Crystal & Space group & Case & Theory & Result \\
\hline
Hg2Zn5S5Se2 & #160 & - & PBEsol & mean electron mass 0.09 m_e \\
K2PbCl4 & C2/m & -0.8% biaxial strain in the (001) plane & PBEsol & energy relative to the unstrained cell 0.586 meV/atom; mean in-plane stress, positive in tension -0.220 GPa \\
AgCuCdSiTe4 & #82 & - & PBEsol & energy of formation -0.1 eV/atom \\
VRu3 & #139 & - & PET-OMat-S (machine-learned potential) & energy of formation -0.1 eV/atom \\